r²SCAN+rVV10//rev-vdW-DF2 gives zinc blende copper monobromide (remark: on a k-mesh that can miss the band edges) a calculated E_g of 0.8 eV. In the lab, it shows a band gap of 3.08 eV (direct).